CH2C(CH)NC(CH3)NC(CH2)CH2/δ-Ni2Si(100) (Ni-terminated, axes b < a < c) was studied in rev-vdW-DF2 (remark: this method missed its lab check), where its formation energy (against CH4(g), NH3(g) and H2(g)) equals 8.23 eV. the dipolar dissociation (DD) channel e⁻ + Hf(O)H → H⁻ + [HfO]⁺ + e⁻ (gas phase) was studied in B2GP-PLYP-D3(BJ)//ωB97X-D3(BJ) (remark: not checked against measurements), where its thermochemical threshold energy at 0 K equals 9.39 eV. Within harmonic transition-state theory on r2SCAN+rVV10//rev-vdW-DF2, NCCHO(ads) → CHCN(ads) + O(ads) on the Cu(111) surface (remark: the same calculation in rev-vdW-DF2 missed its lab check on barriers) is found to have a log10 of the forward rate constant in s⁻¹ (200 °C) of 0.9, a log10 of the forward rate constant in s⁻¹ (300 °C) of 2.9, a log10 of the forward rate constant in s⁻¹ (400 °C) of 4.3, a log10 of the backward rate constant in s⁻¹ (300 °C, per site at unit coverages) of 0.5 and a log10 of the reaction probability per collision from the gas (300 °C) of -4.6. Within rev-vdW-DF2, the band of the Si-H stretch of SiH bonded to Ge and two Si (one mode per cell) at the reacting site after the step H* + H* → H2(g) (at two bonded surface atoms (Ge-H and Ge-H)) on Si(110) with an adlayer of H (1.3 nm² per periodic cell) (remark: the product may have lower forms) is found to have a mean length of the stretching bonds of 1.511 Å. Within PBEsol on rescaled r2SCAN geometries, an unsupported 0.68-nm-thick nanosheet with (110) faces, made of WSi2 (I4/mmm) (3 atomic planes, ordered array of 5.6 Cl adatoms per nm² on the upper surface) (remark: this method missed its lab check on elements' work functions) is found to have a work function (mean of the top and bottom faces) of 5.11 eV. The reaction [C2H5S]* + HfCp(NMe2)3 → NMe2* + [C2H5S]Hf(C5H5)(NMe2)2 (HfCp(NMe2)3 = (cyclopentadienyl)tris(dimethylamido)hafnium) at a full inhibitor layer of ethanethiol (bound by EtSH + OH* → C2H5S* + H2O; 3.3 per nm²), less one molecule per cell, on amorphous HfO2 with 6.7×10¹⁴ OH/cm² (cell footprint 1.19 nm², gas pressure set to 10 Pa) was studied in transition-state theory on HSE06-D3(BJ)//r2SCAN+rVV10 (remark: not checked against measurements; a lower path may exist; from a constrained structure, not a true saddle; one patch of a glass that a learned potential made; the products lie above the transition state; the separated products may be too high; with estimated vibrations), where its log10 of the net rate per site in s⁻¹, ignoring competing reactions (150 °C) equals -5.1, its log10 of the net rate per site in s⁻¹, ignoring competing reactions (250 °C) equals -4.6 and its log10 of the net rate per site in s⁻¹, ignoring competing reactions (350 °C) equals -5.0. A Zn atom (bonded to 5 O at 1.95 to 2.31 Å) in amorphous In-Ga-Zn oxide (In:Ga:Zn = 1:3:6) (defect-free, quenched sample 2) was studied in r2SCAN with semicore states (remark: such values missed their lab check; a learned potential made the glass; the sign means little, as η is near 1), where its quadrupole coupling C_Q of ⁶⁷Zn equals -12.3 MHz. MnP-type IrSi (Pnma) was studied in rev-vdW-DF2 (remark: has imaginary modes), where its formation energy equals -0.64 eV per atom. In experiments on it, the formation enthalpy is -133.89 kJ/mol. Within r2SCAN on r2SCAN+rVV10 geometries, an Al atom (bonded to 3 C, and to N of the surface) of intact adsorbed AlEt3 on β-Si3N4(0001) with 6.0 NH2 and 6.0 NH per nm² (coverage 0.67 per nm²) is found to have a Bader charge of Al (ground state) of 2.29 e, a Bader charge of Al (with the core hole, counting its charge) of 2.35 e and an adsorbate's gain of Bader electrons with the core hole (which overstates the charge transfer) of 0.17. Within r2SCAN, an H atom (neighbours Ga at 1.56 Å (which has 4 O); nearest O at 2.55 and 2.58 Å) at interstitial H (charge -1; as H on metal; nearest metals Ga at 1.6 Å, Ga at 2.5 Å, Ga at 2.8 Å, Ga at 3.0 Å and Ga at 3.3 Å) in amorphous Ga-Zn oxide (Ga:Zn = 5:1) (remark: such values missed their lab check, which had only other elements; a learned potential made the glass; usually not the lowest form at this charge) is found to have a quadrupole coupling C_Q of ²H of 0.072 MHz and a field-gradient asymmetry η of 0.09. Within scalar-relativistic r2SCAN, an isolated pair of neutral Ar and Co atoms (lowest electronic state found) is found to have a highest occupied orbital energy (0.5 Å apart) of -2.01 eV, a highest occupied orbital energy (0.6 Å apart) of -4.65 eV, a highest occupied orbital energy (0.7 Å apart) of -4.82 eV, a highest occupied orbital energy (0.8 Å apart) of -5.06 eV, a highest occupied orbital energy (0.9 Å apart) of -5.82 eV and a highest occupied orbital energy (1 Å apart) of -5.88 eV. A copper atom occupying a carbon lattice site (Cu_C) in 4H-SiC (4H, C(k) site, neutral charge state, 3 unpaired electrons, direction-averaged) was studied in PBEsol (partly with r2SCAN force constants) + T-matrix and Boltzmann transport (remark: the same calculation in r2SCAN missed its lab check; leaves out scattering by the defect's spin or reorientation; rough, as it's largely extrapolated to long waves; from a small supercell, whose images affect the defect strongly), where its lattice thermal conductivity at 300 K (1e21 defects/cm³) equals 58.4 W/(m K). Within r2SCAN, Al at the (11-22)[1-100] symmetric tilt grain boundary of hcp Ru (solute swapped for a Ru atom 2.3 Å from the plane of the boundary, one per 0.95 nm² of boundary area) (remark: this method missed its lab check) is found to have a segregation energy from a substitutional site in bulk Ru (negative if bound) of -0.13 eV. the fragmentation of gas-phase AsH(OH)⁺ to OH⁺ and neutral AsH was studied in ωB97M-V//ωB97X-D3(BJ) (remark: not checked against measurements), where its dissociation energy at 0 K equals 7.99 eV. An F atom (in F5W; bonded to W; one of 2 alike) of reacted WF6 (split into F5W (on Al and Ni) and F (on Al)) on bare, unpassivated (110) NiAl (1.08 nm⁻² coverage) was studied in RPBE ΔSCF on r2SCAN+rVV10 geometries (remark: not checked against measurements; other products may be lower), where its core-level F 1s binding-energy shift (relative to F bonded to W in gaseous WF6, after adding the adsorbate-free surface's work function) equals -4.01 eV. Within ωB97X-D3(BJ), gaseous SnMe2I2⁻ (doublet, anion of: diiododimethyltin) is found to have a Sn-C distance (center to ligand) of 2.163 Å, a Sn-I distance (center to ligand) of 2.897 Å, a C-Sn-C angle of 104 degrees, a smallest C-Sn-I angle of 96 degrees, a largest C-Sn-I angle of 97 degrees and a I-Sn-I angle of 159 degrees.